r2SCAN gives AlNbO4 in Cmmm, no. 65 (uniaxial strain ∥ [001]: +2%) a total energy per atom referenced to zero strain of 4.911 meV per atom and an applied uniaxial stress (σ > 0 for tension) of 7.610 GPa.
MACE-MPA-0 (machine-learned potential) predicts that Hf3Zr2N5 in R-3m (-1.5% biaxial strain in the (0001) plane, other dimensions held) has a total energy per atom referenced to zero strain of 10.61 meV per atom and a mean in-plane stress (negative in compression) of -9.953 GPa.
SevenNet-l3i5 (machine-learned potential) gives PbSiGe2 in P3m1 (-0.75% uniaxial strain along [11-20]) a total energy per atom referenced to zero strain of 0.250 meV per atom and an applied uniaxial stress (σ > 0 for tension) of -0.384 GPa.
MACE-MPA-0 (machine-learned potential) predicts that Ba2MnCdO4 in P4/mmm, no. 123 (under biaxial strain of -2.4% in the (001) plane) has a total energy per atom referenced to zero strain of 7.805 meV per atom and a mean in-plane stress (negative in compression) of -2.929 GPa.
rigid-ion Morse (force field) gives Mg6ZnO7 in R-3m, no. 166 (uniaxial strain ∥ [0001]: -0.8%) a total energy per atom referenced to zero strain of 0.506 meV per atom and an applied uniaxial stress (σ > 0 for tension) of -2.128 GPa.
rSCAN gives WNi in P4/mmm, no. 123 (under biaxial strain of +1.6% in the (001) plane) (remark: doubtful) a total energy per atom referenced to zero strain of 7.984 meV per atom.
EAM (force field) predicts that Fe2CoNi in P2/m (-0.8% biaxial strain in the (100) plane) has a total energy per atom referenced to zero strain of 1.568 meV per atom and a mean in-plane stress (negative in compression) of -2.799 GPa.
PBE+D3 predicts that BaCu2S2 in I4/mmm, no. 139 (uniaxial strain ∥ [100]: -1%) has a total energy per atom referenced to zero strain of 0.697 meV per atom and an applied uniaxial stress (σ > 0 for tension) of -1.175 GPa.
PBE gives Hg3Zn2Se2Te3 in R3m (-1.2% uniaxial strain along [11-20]) a total energy per atom referenced to zero strain of 0.493 meV per atom and an applied uniaxial stress (σ > 0 for tension) of -0.453 GPa.
MACE-MPA-0 (machine-learned potential) predicts that tetragonal SrRuO3 in I4/mcm, no. 140 (under biaxial strain of -0.5% in the (001) plane) has a total energy per atom referenced to zero strain of 0.334 meV per atom and a mean in-plane stress (negative in compression) of -0.863 GPa.
GFN1-xTB (tight binding) gives SnBi4Te7 in P-3m1, no. 164 (under biaxial strain of +1.5% in the (0001) plane) a total energy per atom referenced to zero strain of 2.185 meV per atom and a mean in-plane stress (negative in compression) of 0.774 GPa.
MACE-MPA-0 (machine-learned potential) predicts that Mg2Cd3HgTe6 in Cm, no. 8 (+3% (100) biaxial strain, out-of-plane dimension fixed) has a total energy per atom referenced to zero strain of 14.09 meV per atom and a mean in-plane stress (negative in compression) of 2.010 GPa.
MACE-MPA-0 (machine-learned potential) gives a 2D sheet of CrI3 (biaxially strained in plane by +1.5%) a total energy per atom referenced to zero strain of 2.395 meV per atom and an average in-plane stress σ2D (+ tensile, − compressive) of 0.463 N/m.
rigid-ion Morse (force field) gives MgZn4O5 in Cm (-0.5% biaxial strain in the (100) plane) a total energy per atom referenced to zero strain of 0.313 meV per atom and a mean in-plane stress (negative in compression) of -0.857 GPa.
PBE predicts that Sc5Al2N7 in R-3m (+1% biaxial strain in the (0001) plane) has a total energy per atom referenced to zero strain of 3.120 meV per atom and a mean in-plane stress (negative in compression) of 4.840 GPa.
Stillinger-Weber (force field) gives a sheet of W2S3Se (+4% uniaxial strain along a shortest lattice vector, other dimensions held) a total energy per atom referenced to zero strain of 17.34 meV per atom and an in-plane uniaxial stress (+ tensile, − compressive) of 4.615 N/m.
SevenNet-l3i5 (machine-learned potential) predicts that ordered Zr0.4Ti0.6N in C2/m, no. 12 (uniaxial strain ∥ [001]: -1.2%) has a total energy per atom referenced to zero strain of 1.410 meV per atom and an applied uniaxial stress (σ > 0 for tension) of -3.492 GPa.
SevenNet-l3i5 (machine-learned potential) gives cubic perovskite SrNbO3 in Pm-3m (-1.5% biaxial strain in the (110) plane) a total energy per atom referenced to zero strain of 5.197 meV per atom and a mean in-plane stress (negative in compression) of -4.140 GPa.
SevenNet-l3i5 (machine-learned potential) gives ordered Hf0.5Zr0.5 in P-6m2, no. 187 (under biaxial strain of -1% in the (0001) plane) a total energy per atom referenced to zero strain of 1.369 meV per atom and a mean in-plane stress (negative in compression) of -0.913 GPa.
MACE-MPA-0+D3(BJ) (machine-learned potential) predicts that YIn2AlO6 in R3, no. 146 (+1.6% strain along [0001], no Poisson relaxation) has a total energy per atom referenced to zero strain of 2.360 meV per atom and an applied uniaxial stress (σ > 0 for tension) of 3.836 GPa.
GFN1-xTB (tight binding) gives rock salt TiN (under biaxial strain of +1.5% in the (001) plane) a total energy per atom referenced to zero strain of 5.591 meV per atom and a mean in-plane stress (negative in compression) of 5.313 GPa.
PBEsol gives PdP2 in C2/c, no. 15 (under biaxial strain of +1.5% in the (001) plane) a total energy per atom referenced to zero strain of 4.764 meV per atom and a mean in-plane stress (negative in compression) of 3.099 GPa.
PET-OMat-S (machine-learned potential) predicts that a 2D sheet of ordered Zr0.5Ti1.5Te2P (biaxially strained in plane by +4.5%) has a total energy per atom referenced to zero strain of 33.89 meV per atom and an average in-plane stress σ2D (+ tensile, − compressive) of 4.803 N/m.
PBE+D4 gives Mg2CdHg3O6 in R3, no. 146 (under biaxial strain of -1% in the (0001) plane) (remark: doubtful: it includes the strain energy of another functional's geometry) a total energy per atom referenced to zero strain of 2.368 meV per atom.
PBE predicts that NaCl-type LiH (under biaxial strain of -3.6% in the (111) plane) has a total energy per atom referenced to zero strain of 7.489 meV per atom and a mean in-plane stress (negative in compression) of -4.446 GPa.
PBEsol predicts that rutile VO2 in P42/mnm, no. 136 (+2.4% (001) biaxial strain, out-of-plane dimension fixed) (remark: doubtful) has a total energy per atom referenced to zero strain of 17.34 meV per atom.
r²SCAN+D3(BJ) predicts that BiAlSb2Te6 in R3m, no. 160 (under biaxial strain of +0.8% in the (0001) plane) has a total energy per atom referenced to zero strain of 0.942 meV per atom and a mean in-plane stress (negative in compression) of 0.591 GPa.
PET-OMat-S (machine-learned potential) gives CdZn2S3 in P3m1, no. 156 (-3.6% strain along [1-100], no Poisson relaxation) a total energy per atom referenced to zero strain of 8.811 meV per atom and an applied uniaxial stress (σ > 0 for tension) of -3.620 GPa.
PBEsol gives Nb3WO8 in C2/m (+0.75% uniaxial strain along [010]) a total energy per atom referenced to zero strain of 0.558 meV per atom and an applied uniaxial stress (σ > 0 for tension) of 2.102 GPa.
GFN1-xTB (tight binding) gives Ru11Pt in Pmm2, no. 25 (uniaxial strain ∥ [100]: +0.75%) a total energy per atom referenced to zero strain of 0.948 meV per atom and an applied uniaxial stress (σ > 0 for tension) of 2.411 GPa.
MACE-MPA-0 (machine-learned potential) gives TiBiFe2O6 in R3, no. 146 (under biaxial strain of -2% in the (0001) plane) a total energy per atom referenced to zero strain of 5.628 meV per atom and a mean in-plane stress (negative in compression) of -3.611 GPa.
MACE-MPA-0 (machine-learned potential) gives CaPbTi2O6 in P4mm, no. 99 (uniaxial strain ∥ [110]: +1.5%) a total energy per atom referenced to zero strain of 1.104 meV per atom and an applied uniaxial stress (σ > 0 for tension) of 1.775 GPa.